Computed values

With r2SCAN meta-GGA, we obtain for Zn in place of Ga at the interface of HfN(111) on GaN(0001) (2.85×10¹⁴ per cm²) (remark: another sort of site lies lower; the reference site may not be converged; a lone dopant may differ; an idealized interface; this method failed its lab check on Si and Ge) a segregation energy (from the interior of GaN) of -1.15 eV.

With r2SCAN+rVV10 with HSE06 band edges, we obtain for a tantalum diarsenide (100) [C2/m] contact to zinc sulfide (0001)A [P63mc] [4H polytype] (remark: this method failed a lab check: a barrier's change between two metals on one substrate) an electron barrier of 1.59 eV and a hole barrier of 1.85 eV.

Calculations on molybdenum ditelluride (0001) [P63/mmc] with a ditantalum silicide (101) [I4/mcm] overlayer with r2SCAN+rVV10 yield a shortest distance across of 2.78 Å and an interface dipole of -0.17 eV.

With HSE06 with r2SCAN's spin-orbit shift, we obtain for MoTeS on WTeS a computed lower sheet's gap of 1.649 eV and a computed upper sheet's gap of 1.490 eV.

Calculations on the aluminum arsenide/In0.1875Al0.0625Ga0.75As heterojunction, coherently strained to (110)-oriented In0.1875Al0.8125P with HSE06+SOC yield an electron barrier from the first layer into the second of 0.122 eV, a hole barrier from the first layer into the second of -0.629 eV, a computed first layer's gap of 1.692 eV and a computed second layer's gap of 1.185 eV.

Calculations on the yttrium fluoride (001)–palladium (111) interface with r2SCAN+rVV10 with HSE06 band edges yield an electron barrier of 5.24 eV.

Calculations on interfacial gallium impurity on silicon lattice sites, ZrSi2(010) on Si(001) (1.69×10¹⁴ per cm²) with HSE06 hybrid DFT (remark: the contact is strongly strained; a lone dopant may differ; an idealized interface; the same calculation in r2SCAN failed its lab check) yield an energy relative to the main interface site (in place of Si, in the interior of Si) of 1.10 eV, an energy relative to the main interface site (in place of Si, in the third atomic layer of Si) of 0.42 eV, an energy relative to the main interface site (in place of Si, in the second atomic layer of ZrSi2) of 0.00 eV, an energy relative to the main interface site (in place of Si, in the third atomic layer of ZrSi2) of 0.03 eV and an energy relative to the main interface site (in place of Si, in the interior of ZrSi2) of -0.14 eV.

With r2SCAN meta-GGA, we obtain for a Nb3Zr gate electrode on a-Al2O3 (remark: a learned potential made the glass; this method failed a lab check: effective work function on HfO₂) an effective work function of 3.732 eV.

Calculations on Cd2GeAs4 (100) [Pnma] with a silicon nitride (0001) [P63/m] overlayer with r2SCAN+rVV10 yield a work of separation of 1.72 J/m², a shortest distance across of 1.89 Å and an interface dipole of 0.32 eV.

With r2SCAN+rVV10 with HSE06 band edges, we obtain for 1L-PtTe2 contacted by titanium (10-11) (remark: the sheet didn't stay whole; this method failed a lab check: a barrier's change between two contacts, against spectra) an electron barrier of 1.142 eV and a hole barrier of -0.491 eV.

With r2SCAN+rVV10, we obtain for tantalum oxynitride (100) [P21/c] with a Zr3GeO8 (001) [I-42m] overlayer a work of separation of 3.03 J/m², a shortest distance across of 2.02 Å and an interface dipole of -0.69 eV.

Calculations on β-Al0.5In0.5GaO3/β-Al1.25In0.5Ga0.25O3 on β-Al0.25In0.25Ga1.5O3(−201) with a dielectric-dependent hybrid+SOC yield an electron barrier from the first layer into the second of 0.508 eV, a computed first layer's gap of 4.755 eV and a computed second layer's gap of 5.571 eV.

With r2SCAN+rVV10, we obtain for P21/c ZrO2(110) on Fm-3m Ir(100) (remark: this method missed its lab check) an electronic permittivity of the film along the normal of 5.00.

With r2SCAN meta-GGA, we obtain for a scandium diboride contact on F-terminated diamond (110) an interface energy of -4.10 J/m².

With r2SCAN+rVV10, we obtain for antimony trisulfide (100) [Pnma] with a bismuth (0001) [R-3m] overlayer (remark: this method failed a lab check: work of separation) a work of separation of 0.27 J/m².

With r2SCAN+rVV10 with HSE06 band edges, we obtain for 1L-arsenene contacted by rhodium (100) (remark: the sheet didn't stay whole; this method failed a lab check: a barrier's change between two contacts, against spectra) an electron barrier of 0.961 eV and a hole barrier of 1.144 eV.

Calculations on I-42d ZnSnP2(110) on I-42d CuGaSe2(110) with HSE06 hybrid DFT (remark: not checked against measurements) yield a valence offset (film less substrate) of -0.03 eV and a conduction offset (film less substrate) of 0.31 eV.

Calculations on a SrTl (110) [Pm-3m] contact to indium nitride (11-20) [P63mc] with r2SCAN+rVV10 with HSE06 band edges (remark: this method failed a lab check: a barrier's change between two metals on one substrate) yield an electron barrier of -0.64 eV and a hole barrier of 1.33 eV.

With r2SCAN meta-GGA, we obtain for a crystalline ReTa gate electrode on a-ZrO2 (remark: a learned potential made the glass) a work function of the parted electrode of 4.653 eV and a unrelaxed work of separation of 3.932 J/m².

With r2SCAN meta-GGA, we obtain for a ScNi5 contact on zinc oxide (000-1) an interface energy of -1.28 J/m².

With r2SCAN+rVV10, we obtain for Pnma CaZrO3(001) on Im-3m Ta(110) (remark: an idealized interface; this method failed its lab check) an inverse interface capacitance with relaxed ions of -0.6 m²/F and an added equivalent oxide thickness with relaxed ions of -0.2 Å.

Calculations on the barium titanate/K0.5Ag0.5NbO3 heterojunction, coherently strained to (001)-oriented SrTiO3 with a dielectric-dependent hybrid+SOC (remark: this method failed a lab check: barrier for electrons) yield an electron barrier from the first layer into the second of -0.503 eV.

With r2SCAN+rVV10 with HSE06 band edges, we obtain for a tin dioxide (101) [P42/mnm]/Te2SO7 (110) [Pmn21] heterostructure a valence offset (film less substrate) of -1.02 eV and a conduction offset (film less substrate) of -2.99 eV.

Calculations on a MgCu2 (100) [Fd-3m] contact to Ba4Sb2O (001) [I4/mmm] with r2SCAN+rVV10 with HSE06 band edges (remark: this method failed a lab check: a barrier's change between two metals on one substrate) yield an electron barrier of 0.03 eV and a hole barrier of 0.93 eV.

With r2SCAN with HSE06 band edges, we obtain for a trimolybdenum silicide contact on silicon (111), with B segregation (remark: this method failed its lab check) an electron barrier of 0.49 eV and a hole barrier of 0.63 eV.

With r2SCAN+rVV10, we obtain for P63/mmc TiSe(10-10) on F-43m BAs(100) (remark: this method failed a lab check: work of separation) a work of separation of 2.95 J/m².

With r2SCAN+rVV10, we obtain for aluminum arsenide (110) [F-43m] with a bismuth phosphate (10-10) [P3121] overlayer a shortest distance across of 1.77 Å.

Calculations on a pentavanadium trisilicide contact on silicon (110), with H segregation with r2SCAN with HSE06 band edges (remark: this method failed its lab check) yield an electron barrier of 0.48 eV and a hole barrier of 0.64 eV.

Calculations on Hf2Cu on InGaP2(001) with r2SCAN with HSE06 band edges (remark: this method failed its lab check) yield an electron barrier of 0.62 eV and a hole barrier of 1.11 eV.

With r2SCAN+rVV10 with HSE06 band edges, we obtain for a tin (110) [I41/amd] contact to boron carbide (010) [Cm] (remark: this method failed a lab check: a barrier's change between two metals on one substrate) an electron barrier of 1.90 eV and a hole barrier of 1.88 eV.

Calculations on 4H-SiC with an a-Hf0.7Be0.3O1.7 overlayer with r2SCAN with hybrid band edges (remark: a learned potential made the glass) yield a hole barrier of 2.091 eV.

Calculations on amorphous SiO2/largely crystalline HfO2 with an oxide layer of 75% Ba and 25% Eu with r2SCAN with HSE06's opening (remark: a learned potential made the glass; 4f levels left out) yield a computed slab gap of 4.658 eV.